Calculated properties

r2SCAN+rVV10 run on orthorhombic NiB (010)/orthorhombic Ta5B6 (010) interface finished: d_min (film–substrate) = 1.80 Å
r2SCAN+rVV10 run on orthorhombic LaScO3 (100)/cubic Ta (110) interface (remark: an idealized interface; this method failed its lab check) finished: inverse interface capacitance with both electronic and lattice screening = -0.5 m²/F, EOT increase with ions allowed to relax = -0.2 Å
r2SCAN+rVV10 run on cubic HfMo2 (100)/cubic Gd2Ti2O7 (100) interface (remark: this method failed a lab check: work of separation) finished: interface separation energy = 2.07 J/m2
r2SCAN+rVV10 with HSE06 band edges run on tetragonal InGaP2 (100) [zincblende (110)] on top of cubic SrTiO3 (110) finished: E_v(film) - E_v(substrate) = 2.94 eV, E_c(film) - E_c(substrate) = 1.39 eV
r2SCAN+rVV10 run on tetragonal PdHg (110)/orthorhombic GeS (100) interface finished: d_min (film–substrate) = 2.49 Å, interfacial dipole energy = 0.30 eV
r2SCAN meta-GGA run on crystalline AuRu/a-HfO2 interface, interfacial oxygen 4.5 nm⁻² (remark: a learned potential made the glass) finished: separated-electrode WF = 5.810 eV, unrelaxed interfacial separation energy per unit area = 2.037 J/m2
r2SCAN+rVV10 with HSE06 band edges run on cubic Mg2Si (110) on top of tetragonal AgInSe2 (101) finished: E_v(film) - E_v(substrate) = 0.98 eV, E_c(film) - E_c(substrate) = 0.63 eV
r2SCAN+rVV10 run on ZrO2 (−111) (baddeleyite structure)–Mg (0001) interface (remark: this method failed its lab check) finished: work of interfacial separation per unit area = 1.03 J/m2, effective work of adhesion min(W_sep, 2γ_metal) = 1.03 J/m2, contact angle (CA) = 57 degrees
r2SCAN+rVV10 with HSE06 band edges run on MgWO4 (−111) (wolframite structure)–In (101) interface finished: Schottky barrier Φ_n = 0.58 eV
HSE06 + spin-orbit coupling run on In0.375Al0.625As0.1875P0.8125/Al0.375Ga0.625As heterojunction grown on GaAs(001) finished: E_c(second layer) - E_c(first layer) = 0.185 eV, E_v(first layer) - E_v(second layer) = -0.457 eV, calculated energy gap of the first layer = 2.085 eV, calculated energy gap of the second layer = 1.812 eV
r2SCAN+rVV10 run on R3c LiTaO3(11-20) on Fm-3m Ni(100) (remark: it rests on a soft mode; an idealized interface; this method failed its lab check) finished: inverse interface capacitance with both electronic and lattice screening = -0.3 m²/F, EOT increase with ions allowed to relax = -0.1 Å
r2SCAN meta-GGA run on HfPb/a-Al2O3 interface (remark: a learned potential made the glass; this method failed a lab check: effective work function on HfO₂) finished: metal gate effective work function = 4.114 eV
HSE06 + spin-orbit coupling run on In0.3125Al0.6875As0.1875Sb0.8125/Al0.4375Ga0.5625Sb heterojunction grown on GaSb(001) finished: E_c(second layer) - E_c(first layer) = -0.070 eV, E_v(first layer) - E_v(second layer) = -0.139 eV, calculated energy gap of the first layer = 1.328 eV, calculated energy gap of the second layer = 1.120 eV
r2SCAN with hybrid band edges run on a-AlLaO3/GaAs (001) (remark: a learned potential made the glass; this method failed its lab check) finished: valence band offset (barrier for holes) = 2.63 eV, internal photoemission threshold = 3.37 eV
r2SCAN+rVV10 run on monoclinic Co2Al9 (001)/cubic FeSi (100) interface finished: d_min (film–substrate) = 2.19 Å, interfacial dipole energy = -0.24 eV
r2SCAN+rVV10 with HSE06 band edges run on I-42d ZnSnSb2(110) on Fd-3m La2Hf2O7(110) finished: E_v(film) - E_v(substrate) = 3.21 eV, E_c(film) - E_c(substrate) = -2.33 eV